Within DFT-r2SCAN, Y₂Ge (101̄0) (P6̄2m) (remark: on (10−10), next to Y) is found to have an E_ads(dissociated H₂, adjacent fragments, r2SCAN) of -1.87 eV.